First-principles data

Task: estimate the GGA-PBEsol result for a neutral O interstitial in Zr5In3 [P63/mcm] (32-atom cell, In-rich).
Answer: defect formation energy -5.93 eV

Q: What does GGA-PBEsol give for the N(i) (q = 0) defect in CaAg3Ga2 [P6/mmm, no. 191] (36-atom supercell, referenced to the pure elements)?
A: The defect formation energy is 0.37 eV.

Q: What does GGA-PBEsol give for the As(Cu) (q = 0) defect (site 1 of 3) in Ca2Cu4GeAs3 [P-4m2, no. 115] (30-atom supercell, referenced to the pure elements)?
A: The defect formation energy is 1.91 eV.

Task: estimate the PET-OMAD-S+D3(BJ) (machine-learned potential) result for the v(Te) (q = 0) defect (site 2 of 5) in a sheet of BiSb3SeTe5 (20-atom supercell, referenced to the pure elements).
Answer: defect formation energy 1.73 eV

Task: estimate the r²SCAN+rVV10 result for a neutral Ni vacancy in Ni3Cu3S8 [R-3m] (28-atom cell, from the pure elements).
Answer: defect formation energy 3.24 eV

Task: estimate the r²SCAN+D3(BJ) result for the Cd(Ba) (q = 0) defect in Ba2CdTeO6 [R-3, no. 148] (30-atom supercell, referenced to the pure elements) (remark: doubtful: it includes the strain energy of another functional's geometry).
Answer: defect formation energy 5.38 eV

Q: What does MS-PBEl give for the v(S) (q = 0) defect in TaWSSe3 [P-3m1, no. 164] (36-atom supercell, referenced to the pure elements) (remark: doubtful: it includes the strain energy of another functional's geometry)?
A: The defect formation energy is 3.45 eV.

Q: What does PET-OMAD-S (machine-learned potential) give for the v(Se) (q = 0) defect (next to 1 Mo and 2 Re) in Mo3ReS4Se4 [Pmm2, no. 25] (24-atom supercell, referenced to the pure elements) (remark: doubtful: it includes the strain energy of another functional's geometry)?
A: The defect formation energy is 1.74 eV.